Simulation summary

When CB electrons in Ba2MgBi2 intermetallic (Cmc21, no. 36) is calculated with HSE06 with spin–orbit coupling, the Seebeck coefficient at 300 K (doping 1e+18 per cm³) is -240 μV/K, the Seebeck coefficient at 300 K (doping 1e+19 per cm³) is -133 μV/K and the Seebeck coefficient at 300 K (doping 1e+20 per cm³) is -59 μV/K.